Crystal & Symmetry & Case & Theory & Remark & Result \\
\hline
In-Zn-O in the amorphous phase (In:Zn at. ratio 1:3) & - & O atom (bonded to 4 Zn; 3.67 Å from the defect) at interstitial H (charge -1; as a hydroxyl; nearest metals In at 2.4 Å, Zn at 2.5 Å, Zn at 2.6 Å, Zn at 2.8 Å and Zn at 2.9 Å) & LAK on r²SCAN geometries & such values missed their lab check; a learned potential made the glass; it may ionize in a larger cell; metals trap two of the electrons, and in HSE06 such forms are almost never as stable as charge +1; includes a lasting rearrangement of the glass & C_Q (e²qQ/h) of ¹⁷O -1.62 MHz \\
an O vacancy with added F near the interface of amorphous Al2O3 on amorphous In3GaZn2O8 & - & 0.4 Å into the amorphous In3GaZn2O8 from interface 1 & HSE06 hybrid DFT & one site in one model; shallow levels aren't counted & most stable charge state over the full E_F range of the a-In₃GaZn₂O₈ bandgap 1 e \\
copper (Cu) & Fm3̄m, No. 225 & (111) cleavage through a layer of interstitial H, H coverage 4.52 atoms nm⁻² or 1 per 4 primitive 1×1 cells, no net cell charge, cleavage through a 2.06 Å interlayer gap & RPBE on rescaled r²SCAN geometries & not checked against measurements & relaxed work of separation W_sep (both surfaces combined) 1.768 J/m^2 \\
initially bare NiSi(010) surface (Pnma, shortest axis b) at an adsorbed H coverage of 3.5 nm⁻² & - & reaction H(g) → H(surface), A = 1.13 nm² per surface cell & rev-vdW-DF2//r²SCAN+rVV10 & not checked against measurements; the starting surface has a lower form & integral reaction energy at this coverage, averaged from zero coverage -2.94 eV \\
gas-phase dissociative ionization e⁻ + InMe2(iBu) → InMe2⁺ + iBu + 2 e⁻ & - & - & r²SCAN-D4//ωB97X-D3(BJ) & not checked against measurements & thermochemical threshold at 0 K 8.18 eV \\
amorphous ZrSiO4 & - & reaction Si-O + H2O → Si-OH + H-O of one molecule with one Si-O bond, at one 1.64 Å bond picked as typical, with the attacked Si bonded to 4 O, and the leaving O to 1 Si and 2 Zr at angles of 113° and 132° to the bond & r²SCAN+rVV10 & this method missed its lab check on reaction energies; a learned potential made the glass; other bonds change too; the search is unsure in glasses with a metal & reaction free energy (25 °C, 1 bar of each gas) 0.67 eV; reaction free energy (400 °C, 1 bar of each gas) 1.31 eV; reaction free energy (900 °C, 1 bar of each gas) 2.11 eV \\
amorphous HfO₂ with 6.7 OH per 100 Å² of surface & - & reaction O-H* + Ru(tmm)(CO)3 → O-Ru(CO)3(tmm·H)* (Ru(tmm)(CO)3 = tricarbonyl(trimethylenemethane)ruthenium) at a full inhibitor layer of acetic acid (bound by AcOH + OH* → C2H3O2* + H2O; 6.7 per nm²), less one molecule per cell,, surface cell area 1.19 nm², p = 10 Pa & transition-state theory on rev-vdW-DF2//r²SCAN+rVV10 & not checked against measurements; a surface atom is drawn up, over an unknown barrier; an unconfirmed saddle; one patch of a glass that a learned potential made; with estimated vibrations & log k (base 10, k in s⁻¹) for the surface reaction from the adsorbed state at 250 °C -3.0 \\
Ge(111):H (1 H per top Ge) & - & etch step (*Ge)3GeH + HBr(g) → (*Ge)3GeBr + H2(g) (HBr replacing H), 1.25 nm² slab model & transition-state theory on r²SCAN+rVV10 & this method missed its lab check on barriers & log10 of the rate of passage through the TS in s⁻¹ per free site from the gas-phase reactant at 1 Torr and 25 °C -11.4; log10 of the rate of passage through the TS in s⁻¹ per free site from the gas-phase reactant at 1 Torr and 250 °C -4.9; log10 of the rate of passage through the TS in s⁻¹ per free site from the gas-phase reactant at 1 Torr and 600 °C -1.3; log₁₀[k(25 °C)/s⁻¹] for reaction from the adsorbed complex -3.9 \\
a 6-atom Ta cluster on bare MgO(100) & - & lowest form found, unreacted with the surface & DFT (PBEsol) & the same calculation in r2SCAN+rVV10 missed its lab check & energy gain per atom on clustering of isolated adatoms (positive if clustering is favourable) 3.99 eV; ΔE per atom relative to bulk metal 2.73 eV; average energy per atom needed to remove all atoms of the cluster from the surface to vacuum as free atoms 6.20 eV; energy cost of dividing into two surface-bound clusters with 4 and 2 atoms 5.39 eV; energy cost of dividing into two surface-bound clusters with 3 and 3 atoms 7.52 eV \\
a bilayer of GaSe-type In2SSe (Se-In-In-S from the bottom) on InSe sliding from AbbA BccB to AbbA CaaC stacking & - & sites lettered from the bottom, anions in capitals, strained to a common lattice & HSE06-D3(BJ) on r²SCAN+rVV10 geometries & not checked against measurements & electrostatic potential step change (top − bottom, in vacuum) 6.9 mV; out-of-plane 2D switchable polarisation (magnitude of ΔP_z/2) 0.030 pC/m \\
bare TiN(100) versus amorphous SiO2 with 4.1 OH per nm² & - & initial uptake of tricarbonyl(trimethylenemethane)ruthenium after the inhibitor trimethoxy(propyl)silane (100 Pa; a full layer wherever it stays), precursor at 10 Pa & transition-state theory on optB88-vdW//r²SCAN+rVV10 (no better than guessing on published processes) & r2SCAN+rVV10 missed its lab check on sticking probabilities; first steps on ideal surfaces, not a film's selectivity; one patch of a glass that a learned potential made; the limits are for a further step that takes 1 s or no time; the reference surface relaxed to a lower form; the slab has a lower form; this approach missed its lab check on selectivity & lower bound on log₁₀(r_TiN(100)/r_SiO₂) at 150 °C -13.6; lower bound on log₁₀(r_TiN(100)/r_SiO₂) at 250 °C 11.3; lower bound on log₁₀(r_TiN(100)/r_SiO₂) at 350 °C 7.6; upper end of the estimated range of log10 of the TiN(100)-to-SiO₂ uptake rate ratio at 150 °C -0.6; upper end of the estimated range of log10 of the TiN(100)-to-SiO₂ uptake rate ratio at 250 °C 15.5; upper end of the estimated range of log10 of the TiN(100)-to-SiO₂ uptake rate ratio at 350 °C 12.9 \\
alpha-aluminum(III) oxide & R3̄c, No. 167 & C substitutional on O (C_O), charge +1, spin 1/2, about C1 symmetry, nucleus: O with 4 Al at 1.84 to 2.17 Å, 2.51 Å from the atom with the most spin & r²SCAN on HSE06 geometries & this charge is never the stable one & C_Q(¹⁷O) 2.04 MHz; integrated spin magnetization in the atom's Voronoi volume 0.061 electrons \\
reaction Ru(cyclo[CCHCHCHCH])(Cp)* → Ru(Cp)* + cyclo[CCHCHCHCH]* on Ru(10-15) & - & - & rev-vdW-DF2 & - & length of the breaking Ru-C bond in the transition state 2.65 Å; magnitude of the TS imaginary frequency with the slab atoms held fixed 115 cm⁻¹; net Bader charge of the adsorbate at the transition state -0.28 e; zero-point vibrational energy correction to the forward reaction barrier 0.06 eV \\
isolated neutral Mn–Ta atom pair & - & spin-polarized (unrestricted), lowest state found & scalar-relativistic CCSD(T) & unlike r2SCAN's & N↑ − N↓ at 0.4 Å separation 2; N↑ − N↓ at 0.7 Å separation 0.00 \\
clean molybdenum (110) surface & - & reaction MoCl5 → MoCl4* + Cl* at a full inhibitor layer of hexafluoroacetylacetone (enol) (bound by Hhfac → C5HO2F6* + ½ H2; 2.6 per nm²), surface cell area 1.54 nm², p = 10 Pa & transition-state theory on r²SCAN+rVV10 & not checked against measurements; from a constrained structure, not a true saddle; the product can fall back, so it assumes a further step that takes 1 s; the top may be a constrained point on the way into the layer; with estimated vibrations & log10 of the site-normalised net rate (s⁻¹) at 250 °C, parallel reactions not considered -3.0; log10 of the site-normalised net rate (s⁻¹) at 400 °C, parallel reactions not considered -5.0; log10 of the site-normalised net rate (s⁻¹) at 550 °C, parallel reactions not considered -6.6 \\
silylation channel of the gas-phase RhCl(PF₃)₂ + Si₂H₆ reaction leading to Rh(SiH₃)(PF₃)₂ + SiH₃Cl & - & - & PBE0-D3(BJ)//ωB97X-D3(BJ) & not checked against measurements; a far lower saddle may exist & relative enthalpy ΔH of the singlet TS in step 1 of 2 at 298 K (separated reactants as zero) -93.4 kJ mol⁻¹ \\